Computed values

At the r²SCAN+rVV10 level, Al3 As1 Se3 [Cm] (at 300 K) shows a frequency below which phonons contribute 50% of κ<sub>L</sub> in 100 nm grains of 73 cm^-1 and a frequency below which phonons contribute 90% of κ<sub>L</sub> in 100 nm grains of 128 cm^-1.
At the HSE06 with spin–orbit coupling level, holes in Zn5TeSe4 [R3m] shows an absolute Seebeck coefficient S(T = 600 K) at doping level N = 1e+18 cm⁻³ of 456 μV/K, an absolute Seebeck coefficient S(T = 600 K) at doping level N = 1e+19 cm⁻³ of 259 μV/K and an absolute Seebeck coefficient S(T = 600 K) at doping level N = 1e+20 cm⁻³ of 78 μV/K.
At the r²SCAN level, BaZnBe2(BO3)2F2 [P-3] (at 300 K) shows a median speed of heat-carrying phonons along the highest-κ direction of 2.5 km s⁻¹ and a median relaxation time of heat-carrying phonons along the highest-κ direction of 4.7 ps.
At the r²SCAN+rVV10 level, WMo3Se8 [P-6m2] (at 300 K) shows a median mean free path of heat carriers of 130 nm, a median velocity of the phonons responsible for heat conduction of 2.8 km s⁻¹ and a median lifetime of the phonons responsible for heat conduction of 38 ps.